Computed values

crystal; symmetry; case; functional; remark; result
GaSb (F-43m) with Mg on 1.56% of the Ga sites (2.7×10²⁰ cm⁻³); -; periodic array of neutral dopants, at the undoped r2SCAN+rVV10 lattice, no spin-orbit coupling; r2SCAN meta-GGA; the same calculation in HSE06 missed its lab check; "absorption-edge blueshift of the pristine host in the rigid-band approximation (RBA) at equivalent hole doping 0.307 eV; Drude effective mass for an equal density of holes in the rigid bands of the undoped host 0.304 m_0; bare plasma energy for the same number of holes in the rigid bands of the undoped host 1.12 eV"
amorphous In-Ga oxide (In:Ga = 1:5); -; "Ga atom (neighbours O at 1.78, 1.83 and 1.90 Å; nearest metal Ga at 3.19 Å; 1.88 Å from the defect) at an O vacancy (charge +1; the missing O was bonded to 3 Ga; nearest metals Ga at 1.9 Å, Ga at 2.0 Å, Ga at 2.4 Å, Ga at 2.9 Å and In at 3.7 Å)"; HSE06 on r2SCAN geometries; "a learned potential made the glass; this form is never the stable one in HSE06"; "spin-up minus spin-down s-electron count in the atomic PAW sphere 0.033 electrons; p-electron spin moment of the atom within its PAW sphere 0.054 electrons; nd↑ − nd↓ in the atom's PAW sphere 0.014 electrons"
BN; F-43m; Mg on B's site next to interstitial H, charge -1, spin 1/2, about C3v symmetry, nucleus: N with 3 B at 1.50 to 1.51 Å and 1 Mg at 1.85 Å, 2.0 Å from the atom with the most spin, mean of 3 alike; HSE06 hybrid DFT; this charge is never the stable one; atomic p spin population ρp (PAW sphere) 0.033 electrons
SiH2I2(ads) → SiH2I(ads) + I(ads) on Mo3Si(110) (Si termination, Br precoverage 7.4 nm⁻²); -; 1.35 nm² surface supercell; rev-vdW-DF2; "this method missed its lab check on clean surfaces' barriers; the layer rearranges into a higher form than its reference, and a lower one may exist; it binds differently on the clean surface"; difference in gas-referenced transition-state energy between the covered and clean surfaces (covered − clean) 2.93 eV